First-principles data

According to DFT (LDA), HfSn3Zr4N2 in Fmmm, No. 69 (remark: doubtful: it includes the strain energy of another functional's geometry) has a ΔHf of -0.56 eV per atom. According to vdW-DF2, ordered NiGa0.5Al0.5 in P63/mmc, No. 194 has a ΔHf of -0.38 eV per atom. At the DFT-PBEsol level, Ga2Al2As3Sb in R3m shows a ΔHf of -0.30 eV per atom. According to DFT-HSE06, Sr2Cu2ZnO2Se2 in I4/mmm, No. 139 has a ΔHf of -1.56 eV per atom. According to DFT (LDA), Ba2AlAu in P3m1, No. 156 (remark: doubtful: it includes the strain energy of another functional's geometry) has a ΔHf of -0.30 eV per atom. According to MACE-MPA-0 (machine-learned potential), MgPt5 in Cmmm, No. 65 has a ΔHf of -0.40 eV per atom. At the rev-vdW-DF2 level, Ca3GaN3 in P4/mmm, No. 123 shows a ΔHf of -0.89 eV per atom. According to r2SCAN+SOC, Nb2VC3 in P4/mmm has a ΔHf of -0.60 eV per atom. At the DFT-PBEsol level, MgHg2S3 in Cc, No. 9 shows a ΔHf of -0.60 eV per atom. At the r2SCAN+rVV10 level, Cs2TiBr4Cl2 in I4/mmm, No. 139 shows a ΔHf of -2.06 eV per atom. At the r2SCAN+D3(BJ) level, MgBe2HgTe4 in P-42m, No. 111 shows a ΔHf of -0.46 eV per atom. According to optB86b-vdW, Cs2Sb2STe2Se in P1 (remark: doubtful: it includes the strain energy of another functional's geometry) has a ΔHf of -0.62 eV per atom. According to BLYP, LiInO2 (lithium indate) in I-42d, No. 122 (remark: doubtful: it includes the strain energy of another functional's geometry) has a ΔHf of -1.78 eV per atom. According to DFT-r2SCAN, AgZnIn2 in Amm2, No. 38 has a ΔHf of 0.02 eV per atom. According to PET-MAD-S 1.6 (machine-learned potential), NbZr3N4 in Pmmm, No. 47 has a ΔHf of -1.76 eV per atom. According to DFT-HSE06, Ni4GaAs3 in P-6m2 (remark: doubtful: it includes the strain energy of another functional's geometry) has a ΔHf of -0.35 eV per atom.